DFT results

With DFT (PBEsol), we obtain for tetragonal Al3P2As (I-4m2) (-0.5% biaxial strain in the (110) plane) a lowest zone-centre optic mode frequency (negative when imaginary) of 100.6 cm^-1, an average κL at 300 K of 41.58 W/mK, a lattice thermal conductivity perpendicular to the c axis at 300 K of 47.17 W/mK and a directionally averaged lattice thermal conductivity at 300 K without isotope scattering of 41.58 W/mK.
With PET-OMat-S (machine-learned potential), we obtain for TaIrNi (P63/mmc) a lowest zone-centre optic mode frequency (negative when imaginary) of 66.64 cm^-1.